LiCe2I6 (P-1) was studied in HSE06, where its calculated direct band gap equals 0.95 eV.
MgSiF6·6H2O (P21/c) was studied in r2SCAN+rVV10, where its calculated direct band gap equals 6.51 eV.
Within HSE06, Sr3CuTa2O9 (C2/m) is found to have a calculated direct band gap of 3.93 eV and a calculated band gap with SOC of 3.79 eV.
Within HSE06, CsDyCdSe3 (Cmcm) (remark: 4f levels left out) is found to have a calculated direct band gap of 3.12 eV. Measurements on it find a band gap of 2.57 eV (single crystal, (010) face).